Simulation summary

Compound	Space group	Case	Theory	Remark	Result
MoWTi4Al6	Cm, no. 8	-	DFT-r2SCAN	-	avg. distance from W to its 12 NNs 2.797 angstrom; avg. distance from Mo to its 12 NNs 2.799 angstrom
Ca2Ni2GaC(100) surface	Immm, no. 71	8.0 Å thick	TASK	-	DOS near EF (about ±0.2 eV) 0.654 states/eV per atom
TaSi3Ge4	P-43m	-	DFT-HSE06	-	DOS near EF (about ±0.4 eV) 0.328 states/eV per atom
K3NaP2O6F2	P-3m1, no. 164	neutral sodium on the potassium site (6-fold site), 42-atom host supercell, chemical potentials taken from the elemental phases	DFT-r2SCAN	-	formation enthalpy 0.54 eV
SrPt2B	P3212	Ga substituting for B, 1 in 9	DFT-HSE06	-	DOS near EF (about ±0.4 eV) 0.309 states/eV per atom
PdCu2Zn3	P4/mmm, no. 123	-	DFT-r2SCAN	-	unit cell dimension a 2.973 angstrom; lattice constant c 8.799 angstrom; density ρ 9.172 g/cc; average nearest-neighbor distance 2.549 angstrom; avg. distance from Pd to its 12 NNs 2.739 angstrom
InAl3P3As	R3m	-	DFT-HSE06	-	theoretical widest band gap in the vicinity of the Fermi level 1.921 eV; theoretical energy of the lowest unoccupied state relative to the highest occupied state 1.921 eV
AgCuHgSnTe4	I-4, no. 82	neutral mercury vacancy, 32-atom host supercell, chemical potentials taken from the elemental phases	MS0	doubtful: it includes the strain energy of another functional's geometry	formation enthalpy 1.47 eV